Simulation summary

Within PBEsol, VCrB$_{2}$ [Amm2, #38] (at 10 GPa) is found to have a volume per atom of 8.2 Å³/atom.